DFT results

When a full inhibitor layer of benzotriazole (bound by benzotriazole + OH* → C6H4N3* + H2O) on amorphous HfO2 with 6.7 OH per nm² (1.19 nm² cell, 4.2 molecules per nm²) is calculated with ωB97M-V//r2SCAN+rVV10 (remark: r2SCAN+rVV10 missed its lab check on layers' densities and losses; one patch of a glass that a learned potential made), the mean energy of reaction per molecule is -0.47 eV and the reaction energy of putting back the most weakly held molecule is -0.27 eV.
We ran r2SCAN+rVV10 on a full inhibitor layer of ethanol (bound by EtOH → C2H5O* + ½ H2) on clean (110) surface of molybdenum (supercell area 1.54 nm², surface density 5.9 molecules per nm²) (remark: this method missed its lab check on layers' densities and losses) and found that its mean energy of reaction per molecule is -1.69 eV and its reaction energy of putting back the most weakly held molecule is -1.06 eV.
When a full inhibitor layer of isopropanol (bound by iPrOH → C3H7O* + H*, opening a bond of the surface) on amorphous SiO2 with 4.1 OH per nm² (1.45 nm² cell, 1.4 molecules per nm²) is calculated with rev-vdW-DF2//r2SCAN+rVV10 (remark: r2SCAN+rVV10 missed its lab check on layers' densities and losses; one more molecule would fit; one patch of a glass that a learned potential made; sensitive to the site; the slab has a lower form; this layer may not form), the mean energy of reaction per molecule is -1.25 eV.
We ran r2SCAN+rVV10 on a full inhibitor layer of (3-aminopropyl)triethoxysilane (bound by APTES → SiC9H22NO3* + H*, opening a bond of the surface) on NH$_2$/NH-terminated amorphous Si$_3$N$_4$ (4.3 NH$_2$/nm², 4.3 NH/nm²) (supercell area 1.16 nm², surface density 1.7 molecules per nm²) (remark: this method missed its lab check on layers' densities and losses; one patch of a glass that a learned potential made; sensitive to the site; the slab has a lower form; this layer may not form) and found that its mean energy of reaction per molecule is -1.72 eV and its reaction energy of putting back the most weakly held molecule is -2.07 eV.
When a full inhibitor layer of 1-hexene (bound by BuCHCH2 → C6H11* + ½ H2) on bare Ru(0001) (1.57 nm² cell, 4.4 molecules per nm²) is calculated with r2SCAN+rVV10 (remark: this method missed its lab check on layers' densities and losses; the full layer's count is a toss-up), the mean energy of reaction per molecule is -1.49 eV and the reaction energy of putting back the most weakly held molecule is -1.35 eV.
When a full inhibitor layer of butanethiol (bound by BuSH + OH* → C4H9S* + H2O) on Cu$_2$O(100) with 5.6×10¹⁴ cm⁻² bridging OH (copper native oxide model) (supercell area 1.43 nm², surface density 5.6 molecules per nm²) is calculated with rev-vdW-DF2//r2SCAN+rVV10 (remark: r2SCAN+rVV10 missed its lab check on layers' densities and losses), the mean energy of reaction per molecule is -1.25 eV and the reaction energy of putting back the most weakly held molecule is -1.42 eV.
We ran optB88-vdW//r2SCAN+rVV10 on a full inhibitor layer of butylsilane (bound by SiH3(nBu) + H* → SiC4H11* + H2) on a-Al$_2$O$_3$ (7.2 OH/nm²) (supercell area 1.11 nm², surface density 2.7 molecules per nm²) (remark: r2SCAN+rVV10 missed its lab check on layers' densities and losses; one patch of a glass that a learned potential made; sensitive to the site; the slab has a lower form) and found that its mean energy of reaction per molecule is -1.59 eV and its reaction energy of putting back the most weakly held molecule is -1.33 eV.
When a full inhibitor layer of trimethoxy(propyl)silane (bound by Si(nPr)(OMe)3 → SiC5H13O2* + CH2O* + ½ H2) on bare W(110) (1.48 nm² cell, 2.0 molecules per nm²) is calculated with optB88-vdW//r2SCAN+rVV10 (remark: r2SCAN+rVV10 missed its lab check on layers' densities and losses; its electronic state is in doubt), the mean energy of reaction per molecule is -1.98 eV and the reaction energy of putting back the most weakly held molecule is -1.76 eV.
When a full inhibitor layer of aniline (bound by aniline → aniline*) on bare Pt(111) (1.67 nm² cell, 1.8 molecules per nm²) is calculated with rev-vdW-DF2//r2SCAN+rVV10 (remark: r2SCAN+rVV10 missed its lab check on layers' densities and losses), the mean energy of reaction per molecule is -1.90 eV and the reaction energy of putting back the most weakly held molecule is -1.43 eV.
When a full inhibitor layer of (dimethylamino)trimethylsilane (bound by SiMe3(NMe2) → SiC5H14N* + ½ H2) on bare TiN(100) (1.78 nm² cell, 2.2 molecules per nm²) is calculated with r2SCAN+rVV10 (remark: this method missed its lab check on layers' densities and losses; its electronic state is in doubt; this layer may not form), the mean energy of reaction per molecule is -0.99 eV and the reaction energy of putting back the most weakly held molecule is -0.99 eV.
When a full inhibitor layer of 3-hexyne (bound by hexyne + H* → C6H11*) on a-TiO$_2$ (4.1 OH/nm²) (supercell area 1.46 nm², surface density 2.7 molecules per nm²) is calculated with rev-vdW-DF2//r2SCAN+rVV10 (remark: r2SCAN+rVV10 missed its lab check on layers' densities and losses; one patch of a glass that a learned potential made; sensitive to the site), the mean energy of reaction per molecule is -1.67 eV and the reaction energy of putting back the most weakly held molecule is -1.52 eV.
When a full inhibitor layer of aniline (bound by aniline → C6H6N* + H*, opening a bond of the surface) on Si(100)-(2×1), with one OH and one H on each dimer, and every OH on the same side of the row (1.18 nm² cell, 2.5 molecules per nm²) is calculated with r2SCAN+rVV10 (remark: this method missed its lab check on layers' densities and losses; this layer may not form), the mean energy of reaction per molecule is -0.83 eV and the reaction energy of putting back the most weakly held molecule is -0.62 eV.